Simulation summary

With r2SCAN shifted to the HSE06 gap, we obtain for TlPbAlF6 [Imma] an onset of direct absorption at 1 per μm of 5.80 eV, a computed onset above band gap of 0.20 eV, an onset of direct absorption at 10 per μm of 6.26 eV, a direct absorption at 589 nm of 0.00 per μm and an efficiency of an ideal solar cell 0.5 μm thick by direct absorption of 0.0 %. With r2SCAN, we obtain for La5RhAu2 [Pbam] a volume of 30 Å³ per atom.